First-principles data

Ir3RhO8 (space group #65) | PBE | V/N 10.8 A^3/atom